DFT (LDA) gives CrTe2I (C2/m) a largest atomic spin magnetic moment of 3.033 μB.
r2SCAN+rVV10 gives N replacing O (next to 2 Zr) in Pb2ZrTiO6 (Cm, no. 8) (1 in 18) a total magnetic moment per cell of 1 μB and a largest atomic spin magnetic moment of 0.683 μB.
DFT (LDA) predicts that a neutral vacancy on the Ca sublattice in Ca2Ir4NiP3 (P-4m2, no. 115) (30-atom cell, from the pure elements) (remark: doubtful: it includes the strain energy of another functional's geometry) has a formation energy of 4.66 eV.
DFT (LDA) predicts that the B2CS (110) surface (I-42d, no. 122) (8.8 Å film) has a VBM depth below vacuum of 5.27 eV.
r2SCAN+SOC gives RbNaHgF6 (P312, no. 149) a mean atomic volume of 19.3 Å^3/atom.
DFT-r2SCAN predicts that the Pb2Sn2S3Se (110) surface (P4mm, no. 99) (11.7 Å film) has a VBM depth below vacuum of 4.48 eV.
r2SCAN+D3(BJ) predicts that the orthorhombic In2W3O12 (100) surface (13.5 Å film) has an EA of 3.91 eV.
rVV10 gives P replacing S (site 1 of 4) in Ga8TeSe3S4 (Pm, no. 6) (1 in 8) a substitutional energy of 1.51 eV.